Calculated properties

| Compound | System | Functional | Remark | Result |
|---|---|---|---|---|
| bare (111) face of copper | reaction MoO2Cl2 → MoO2Cl* + Cl* at a full inhibitor layer of acetic acid (bound by AcOH → C2H3O2* + ½ H2; 6.7 per nm²), 1.48 nm² cell, gas at 10 Pa | transition-state theory on r2SCAN+rVV10 | not checked against measurements; from a constrained structure, not a true saddle; the inhibitors move aside, over an unknown barrier; the top may be a constrained point on the way into the layer; with estimated vibrations | Arrhenius activation energy of the reaction from the adsorbed state (400 °C) 0.53 eV; log10 of the prefactor of the reaction from the adsorbed state in s⁻¹ (400 °C) 13.3; log10 of the rate constant of the reaction from the adsorbed state in s⁻¹ (400 °C) 9.4; log10 of the reverse rate constant in s⁻¹ (400 °C) 5.9; log10 of the forward rate per site in s⁻¹, ignoring the reverse reaction (400 °C) 0.1 |
| bare Ru(0001) | reaction [C4H7O]* + Hf(MeCp)2Me(OMe) → Me* + [C4H7O]Hf(MeCp)2(OMe)* (Hf(MeCp)2Me(OMe) = methoxo(methyl)bis(methylcyclopentadienyl)hafnium) at a full inhibitor layer of butanal (bound by butanal → C4H7O* + ½ H2; 3.8 per nm²), 1.57 nm² cell, gas at 10 Pa | transition-state theory on rev-vdW-DF2//r2SCAN+rVV10 | not checked against measurements; an unconfirmed saddle; with estimated vibrations | Arrhenius activation energy of the reaction from the adsorbed state (250 °C) 1.39 eV; log10 of the rate constant of the reaction from the adsorbed state in s⁻¹ (250 °C) -2.9; log10 of the forward rate per site in s⁻¹, ignoring the reverse reaction (250 °C) -11.9 |
| amorphous SiO$_2$ with 4.1 OH/nm² | reaction O-H* + MoO2Cl2 → O-MoO2Cl* + HCl at a full inhibitor layer of butyl(dimethylamino)dimethylsilane (bound by SiMe2(nBu)(NMe2) + H* → SiC6H15* + C2H7N; 2.1 per nm²), 1.45 nm² cell, gas at 10 Pa | transition-state theory on rev-vdW-DF2//r2SCAN+rVV10 | not checked against measurements; one patch of a glass that a learned potential made; the slab has a lower form; with estimated vibrations | Arrhenius activation energy of the reaction from the adsorbed state (400 °C) 0.90 eV; log10 of the rate constant of the reaction from the adsorbed state in s⁻¹ (400 °C) 5.6; log10 of the reverse rate constant in s⁻¹ (400 °C) 10.5; log10 of the reaction probability per collision (400 °C) -8.5 |
| β-Si3N4(0001) with 6.0 OH and 6.0 NH per nm² | reaction O-H* + MoO2Br2 → O-MoO2Br* + HBr, 1.50 nm² cell, gas at 10 Pa | transition-state theory on rev-vdW-DF2//r2SCAN+rVV10 | this method missed its lab check on sticking probabilities; the slab has a lower form | Arrhenius activation energy of the reaction from the adsorbed state (250 °C) 0.87 eV; log10 of the rate constant of the reaction from the adsorbed state in s⁻¹ (250 °C) 5.2; log10 of the reverse rate constant in s⁻¹ (250 °C) 9.3; log10 of the reaction probability per collision (250 °C) -7.4 |
| bare (110) face of tungsten | reaction Mo(CO)6 → Mo(CO)5* + CO* at a full inhibitor layer of hexafluoroacetylacetone (enol) (bound by Hhfac → C5HO2F6* + ½ H2; 2.0 per nm²), 1.48 nm² cell, gas at 10 Pa | transition-state theory on optB88-vdW//r2SCAN+rVV10 | not checked against measurements; from a constrained structure, not a true saddle; the inhibitors move aside, over an unknown barrier; the top may be a constrained point on the way into the layer; with estimated vibrations | Arrhenius activation energy of the reaction from the adsorbed state (250 °C) 1.00 eV; log10 of the rate constant of the reaction from the adsorbed state in s⁻¹ (250 °C) 3.8; log10 of the reverse rate constant in s⁻¹ (250 °C) 5.9; log10 of the forward rate per site in s⁻¹, ignoring the reverse reaction (250 °C) -3.5 |
| amorphous HfO$_2$ with 6.7 OH/nm² | reaction [C2H3O2]* + HfCp2Cl2 → Cl* + [C2H3O2]Hf(C5H5)2Cl* (HfCp2Cl2 = dichlorobis(cyclopentadienyl)hafnium) at a full inhibitor layer of acetic acid (bound by AcOH + OH* → C2H3O2* + H2O; 6.7 per nm²), 1.19 nm² cell, gas at 10 Pa | transition-state theory on rev-vdW-DF2//r2SCAN+rVV10 | not checked against measurements; a higher saddle may lie on the way; an unconfirmed saddle; one patch of a glass that a learned potential made; with estimated vibrations | Arrhenius activation energy of the reaction from the adsorbed state (250 °C) 1.37 eV; log10 of the rate constant of the reaction from the adsorbed state in s⁻¹ (250 °C) -1.5; log10 of the forward rate per site in s⁻¹, ignoring the reverse reaction (250 °C) -8.1 |
| amorphous Al$_2$O$_3$ with 7.2 OH/nm² | reaction O-H* + SiMe3Cl → O-SiMe3* + HCl (SiMe3Cl = chlorotrimethylsilane), 1.11 nm² cell, gas at 10 Pa | transition-state theory on HSE06-D3(BJ)//r2SCAN+rVV10 | r2SCAN+rVV10 missed its lab check on sticking probabilities; a lower path may exist; one patch of a glass that a learned potential made; other bonds change too; the slab has a lower form | Arrhenius activation energy of the reaction from the adsorbed state (250 °C) 0.49 eV; log10 of the rate constant of the reaction from the adsorbed state in s⁻¹ (250 °C) 6.2; log10 of the reverse rate constant in s⁻¹ (250 °C) 6.5; log10 of the reaction probability per collision (250 °C) -3.1 |
| bare TiN(100) | reaction MoF6 → MoF5* + F* at a full inhibitor layer of pyridine (bound by pyridine → C5H4N* + ½ H2; 4.5 per nm²), 1.78 nm² cell, gas at 10 Pa | transition-state theory on optB88-vdW//r2SCAN+rVV10 | not checked against measurements; each molecule is taken to wait as the bound ion; from a constrained structure, not a true saddle; its electronic state is in doubt; the adsorbed precursor is ionized, so this holds only at about one per cell; the top may be a constrained point on the way into the layer; with estimated vibrations | Arrhenius activation energy of the reaction from the adsorbed state (400 °C) 1.05 eV; log10 of the rate constant of the reaction from the adsorbed state in s⁻¹ (400 °C) 4.3; log10 of the forward rate per site in s⁻¹, ignoring the reverse reaction (400 °C) 3.9 |
| amorphous TiO$_2$ with 4.1 OH/nm² | reaction C2H3O2* + H2 → AcOH + H* at a full inhibitor layer of acetic acid (bound by AcOH + OH* → C2H3O2* + H2O; 4.1 per nm²), 1.46 nm² cell, gas at 10 Pa | transition-state theory on optB88-vdW//r2SCAN+rVV10 | r2SCAN+rVV10 missed its lab check on layers' densities and losses; a higher saddle may lie on the way; one patch of a glass that a learned potential made | Arrhenius activation energy of the reaction from the adsorbed state (250 °C) 1.69 eV; log10 of the rate constant of the reaction from the adsorbed state in s⁻¹ (250 °C) -4.8; log10 of the reverse rate constant in s⁻¹ (250 °C) 10.7; log10 of the reaction probability per collision (250 °C) -20.9 |
| amorphous Ta$_2$O$_5$ with 4.7 OH/nm² | reaction [C2H5O]* + MoO2Cl2 → Cl* + [C2H5O]MoO2Cl at a full inhibitor layer of ethanol (bound by EtOH + OH* → C2H5O* + H2O; 4.7 per nm²), 1.27 nm² cell, gas at 10 Pa | transition-state theory on optB88-vdW//r2SCAN+rVV10 | not checked against measurements; from a constrained structure, not a true saddle; one patch of a glass that a learned potential made; the products lie above the transition state; the slab has a lower form; with estimated vibrations | Arrhenius activation energy of the reaction from the adsorbed state (400 °C) 0.31 eV; log10 of the rate constant of the reaction from the adsorbed state in s⁻¹ (400 °C) 10.9; log10 of the reaction probability per collision (400 °C) -1.3 |